DFT results

wurtzite AlN in P63mc, Zn on Al's site next to interstitial H, in its lowest form at each charge by DFT-HSE06 (remark: the pair may not be bound; not checked against measurements) → trap level Et − Ev (0/-2) 4.06 eV, pressure coefficient of ε(0/-2) − EV 1 meV/GPa, shift per unit pressure of the (0/-2) trap depth measured from the conduction band edge, EC − ET 43 meV/GPa
diamond cubic silicon in Fd3̄m, platinum on a lattice site paired with interstitial oxygen (Pt_{Si}–Oᵢ), charge -1, spin 1/2, about Cs symmetry, nucleus: Si with 4 Si at 2.32 to 2.37 Å, 3.86 Å from the atom with the most spin, mean of 2 alike by DFT-HSE06 (remark: sensitive to the k-mesh; the isotropic part lacks core polarization) → A_iso(²⁹Si) -25.2 MHz, anisotropic part b of the silicon-29 hyperfine interaction (where A∥ = a + 2b) -3.01 MHz
vapor-phase conversion of Co(CO)₃ into CoH(SiH₃)(CO)₃ via SiH₄ oxidative addition by collision-limit rate theory on CCSD(T)//ωB97X-D3(BJ) (remark: the same calculation in ωB97M-V missed its lab check on rates; no saddle was found, and the real rate may be far lower; one step's saddle wasn't found in DFT; may be far slower at low pressure; the bond is only partly broken in the product) → log10 of an upper bound on the high-pressure-limit rate coefficient in cm³ molecule⁻¹ s⁻¹ at 100 °C -9.4, log10 of an upper bound on the high-pressure-limit rate coefficient in cm³ molecule⁻¹ s⁻¹ at 200 °C -9.3, log10 of an upper bound on the high-pressure-limit rate coefficient in cm³ molecule⁻¹ s⁻¹ at 300 °C -9.3, log10 of an upper bound on the high-pressure-limit rate coefficient in cm³ molecule⁻¹ s⁻¹ at 400 °C -9.2
a Si dangling bond (backed by three C) near the interface of nitrided SiO2 on the polar faces of 4H-SiC, 0.7 Å into the 4H-SiC from interface 1, the Si face, (0001), of 4H-SiC against nitrided SiO2, total charge 0, reaction: Si-H → bare Si + H on a nearby anion by RPBE (remark: one path at one site in one model; the same calculation in HSE06 missed its lab check) → energy barrier from the initial state to the transition state 3.58 eV, backward barrier 0.22 eV, energy change of the reaction (products minus reactants) 3.36 eV